Simulation summary

Hf2GaBi3 (space group P-4m2) was studied in r2SCAN, where its lattice constant a equals 4.045 Å and its lattice constant c equals 8.834 Å.

Within PBEsol, monoclinic Rh₄IrCo₅La₂ (space group C2/m, #12) is found to have a volume of 15 Å³ per atom.

Within r2SCAN, a neutral O vacancy in SrBi2O6 (space group P63/mcm) (36-atom cell, from the pure elements) is found to have a formation energy of 1.7 eV.

Within HSE06, CsLiCl2 (space group P4/nmm) is found to have a lattice constant a of 4.920 Å, a lattice constant c of 9.572 Å, a density of 3.021 g/cm³, a mean distance to the nearest neighbour of 2.690 Å and a shortest distance between two atoms of 2.348 Å.

Ga4Al2N3AsP2 (space group R3) was studied in r2SCAN, where its volume equals 16 Å³ per atom.

Within PBEsol, a Si atom occupying an Al lattice site (Si_Al) (next to 6 Al and 6 Ta) in trigonal Al₂Ta₅TiC₄ (space group P3m1, #156) (1 of 8 replaced) is found to have a density of states within about 0.4 eV of the Fermi level of 0.286 states/eV per atom.

A neutral K monovacancy (V_K) (12-fold site) in tetragonal Cu₂K₃F₇ (space group I4/mmm, #139) (24-atom simulation cell, with respect to the elemental phases) was studied in SevenNet-0 (machine-learned potential), where its formation energy equals 4.6 eV.

Ga substituting for Sn in ZrTi2SnS8 (space group P2/m) (1 in 4) was studied in r2SCAN+D3(BJ), where its lattice constant a equals 6.135 Å, its lattice constant b equals 3.534 Å, its lattice constant c equals 11.44 Å, its mean distance from the doped site to its 6 nearest neighbours equals 2.472 Å and its change in volume per atom equals -2.112 %.

A neutral Mo monovacancy (V_Mo) (next to 6 S) in trigonal Mo₂S₃Te (space group P3̄m1, #164) (36-atom simulation cell, with respect to the elemental phases) was studied in HSE06+D3(BJ) (remark: doubtful: it includes the strain energy of another functional's geometry), where its formation energy equals 6.8 eV.

Within r2SCAN, monoclinic CuPt₅ (space group C2/m, #12) is found to have a density of states within about 0.2 eV of the Fermi level of 1.105 states/eV per atom.

Within PBEsol, a Ru atom occupying a Ga lattice site (Ru_Ga) in chalcopyrite silver selenogallate (space group I4̄2d, #122) (1 of 10 replaced) (remark: doubtful: the moment doesn't fit the electron count, so bands are partly filled on this k-mesh) is found to have a net spin moment of the cell of 0.744 μB and a largest spin moment on one atom of 0.382 μB.

Within PBEsol, the (100) face of orthorhombic AgCs₃F₄ (space group Immm, #71) (d_slab = 4.0 Å) is found to have a theoretical smallest direct gap of 2.124 eV.

triclinic Fe₂MgP₂O₈ (space group P1, #1) was studied in HSE06, where its largest spin moment on one atom equals 3.421 μB.

A neutral Te-on-Si antisite in Y8Si3PTe4 (space group R-3m) (32-atom cell) was studied in HSE06, where its density of states within about 0.4 eV of the Fermi level equals 0.242 states/eV per atom.

Within HSEsol, the (010) face of monoclinic RuTiZr₂N₄ (space group P2₁/m, #11) (d_slab = 8.0 Å) (remark: doubtful: it includes the strain energy of another functional's geometry) is found to have a surface energy of 2.7 J/m².

Within SevenNet-l3i5 (machine-learned potential), orthorhombic In₄GeS₃ (space group Pmmn, #59) (remark: doubtful: it relaxed to a cell whose proportions differ from the given one's by over 8%) is found to have a formation energy of -0.3 eV per atom.

Within PBEsol+D3(BJ), the (112̄0) face of rhombohedral CuKCl₂ (space group R3̄m, #166) (d_slab = 9.7 Å) (remark: doubtful: it includes the strain energy of another functional's geometry) is found to have a surface energy of 0.2 J/m².

Within HSE06+D3(BJ), a neutral Se monovacancy (V_Se) (site 3 of 10) in triclinic Pt₂TiTa₂Se₁₀ (space group P1, #1) (30-atom supercell) is found to have a density of states within about 0.4 eV of the Fermi level of 0.246 states/eV per atom.

A sheet of hexagonal MoSeTe (space group P6₃mc, #186) (2L) was studied in evGW0@r2SCAN, where its theoretical band gap equals 1.2 eV.

Within PBEsol, monoclinic SnMgPbSe₃ (space group C2, #5) (remark: doubtful: it relaxed to a cell whose proportions differ from the given one's by over 8%) is found to have a theoretical band gap of 0.2 eV.

A Se atom occupying a S lattice site (Se_S) (site 2 of 2) in rhombohedral La₈As₃PS₄ (space group R3̄m, #166) (1 of 8 replaced) was studied in r2SCAN, where its density of states within about 0.4 eV of the Fermi level equals 0.386 states/eV per atom.

Within SOGGA, a Sn atom occupying an In lattice site (Sn_In) (5-fold site) in orthorhombic GaIn₃Mg₄Ba₂ (space group C222, #21) (1 of 9 replaced) (remark: doubtful: it includes the strain energy of another functional's geometry) is found to have a substitution energy of -0.8 eV.

cubic OsV (space group Pm3̄m, #221) was studied in PBEsol, where its density of states within about 0.4 eV of the Fermi level equals 1.271 states/eV per atom.

The (010) face of monoclinic Hg₂Rb₄O (space group C2/m, #12) (d_slab = 8.5 Å) was studied in LDA (remark: doubtful: the gap is so narrow that the bands may be crossed or inverted), where its theoretical band gap equals 0.1 eV.

A neutral Zr monovacancy (V_Zr) (site 1 of 2) in monoclinic InZr₂S₄ (space group P2/m, #10) (28-atom supercell) was studied in HSE06, where its density of states within about 0.4 eV of the Fermi level equals 0.006 states/eV per atom.

A neutral Hg monovacancy (V_Hg) (next to 1 S, 1 Se and 2 Te) in triclinic Hg₄SSe₂Te (space group P1, #1) (32-atom simulation cell, with respect to the elemental phases) was studied in r2SCAN, where its formation energy equals 1.8 eV.

Within PBEsol, monoclinic Al₃BNP₃ (space group Cm, #8) (remark: without LO-TO splitting) is found to have a highest zone-center phonon frequency of 723 cm⁻¹.

Within r2SCAN, monoclinic AgLa₂Si (space group P2₁/m, #11) is found to have a shortest distance between two atoms of 2.837 Å.

The (101̄0) face of hexagonal PdZr₆Te₂ (space group P6̄2m, #189) (d_slab = 13.3 Å) was studied in PBEsol, where its density of states within about 0.2 eV of the Fermi level equals 1.071 states/eV per atom.

The (101) face of tetragonal Pd₂Co₃Fe₅ (space group P4/mmm, #123) (d_slab = 5.4 Å) was studied in HSE06, where its density of states within about 0.2 eV of the Fermi level equals 0.286 states/eV per atom and its spin polarisation near the Fermi level equals -17.44 %.

Within GAM, tetragonal Al₅NiRu₅Nb (space group I4̄m2, #119) is found to have a density of states within about 0.4 eV of the Fermi level of 0.502 states/eV per atom.

Within MACE-MPA-0 (machine-learned potential), the (010) surface of AgGe2As3 (space group Cc) (12.2 Å film) is found to have a surface energy of 0.4 J/m².